{"formula": "CdPb5S5Te", "sg": "P1, No. 1", "case": "neutral Pb vacancy (site 5 of 5), 24-atom supercell, elemental reference states", "xc": "RPBE", "remark": "doubtful: it includes the strain energy of another functional's geometry", "ΔE_f [eV]": 1.49}
{"formula": "H2Al2SO3", "case": "neutral O vacancy (site 3 of 3) in a sheet, 32-atom supercell, elemental reference states", "xc": "MACE-MPA-0 (machine-learned potential)", "ΔE_f [eV]": 4.40}
{"formula": "BiSb3Te6", "case": "neutral Sb vacancy (site 2 of 3) in a sheet, 20-atom supercell, elemental reference states", "xc": "LDA", "ΔE_f [eV]": 2.29}
{"formula": "Mg3Sb2 (magnesium antimonide)", "sg": "C2/m, No. 12", "case": "neutral Mg vacancy (6-fold site), -2% biaxial (10-10) strain, 30-atom supercell, Mg-rich conditions", "xc": "r2SCAN+D3(BJ)", "remark": "doubtful: it includes the strain energy of another functional's geometry", "ΔE_f [eV]": 2.13}
{"formula": "LaScTa2O8 (lanthanum scandium tantalum oxide)", "sg": "Cm, No. 8", "case": "neutral O vacancy (site 4 of 8), 24-atom supercell, elemental reference states", "xc": "PBEsol", "remark": "doubtful: it includes the strain energy of another functional's geometry", "ΔE_f [eV]": 6.66}
{"formula": "ReHfS2Se2", "sg": "P-6m2, No. 187", "case": "neutral antisite S on the Se sublattice, 24-atom supercell, elemental reference states", "xc": "LDA", "remark": "doubtful: it includes the strain energy of another functional's geometry", "ΔE_f [eV]": -0.85}
{"formula": "SiGe5N8", "sg": "Pm, No. 6", "case": "neutral antisite Si on the Ge sublattice (site 1 of 5), 42-atom supercell, elemental reference states", "xc": "MACE-MPA-0 (machine-learned potential)", "ΔE_f [eV]": -2.31}
{"formula": "TaWTe4 (tantalum tungsten telluride)", "sg": "P-6m2, No. 187", "case": "neutral W vacancy, 24-atom supercell, elemental reference states", "xc": "optB88-vdW", "remark": "doubtful: it includes the strain energy of another functional's geometry", "ΔE_f [eV]": 1.85}
{"formula": "YSc2Al3N6 (yttrium scandium aluminum nitride)", "sg": "Cm, No. 8", "case": "neutral Al vacancy (6-fold site), 24-atom supercell, elemental reference states", "xc": "revPBE", "remark": "doubtful: it includes the strain energy of another functional's geometry", "ΔE_f [eV]": 5.12}
{"formula": "Cd2AsP3", "sg": "C2, No. 5", "case": "neutral As vacancy, 24-atom supercell, elemental reference states", "xc": "PBE", "remark": "doubtful: it includes the strain energy of another functional's geometry", "ΔE_f [eV]": 1.65}
{"formula": "TeSe5", "sg": "P1, No. 1", "case": "neutral antisite Te on the Se sublattice (site 2 of 6), 36-atom host supercell, Te-rich regime", "xc": "PBE+D3(BJ)", "ΔE_f [eV]": 0.09}
{"formula": "Al3GaO6", "sg": "R3", "case": "neutral O vacancy (site 1 of 2), 40-atom cell, from the pure elements", "xc": "MACE-MPA-0 (machine-learned potential)", "ΔE_f [eV]": 7.46}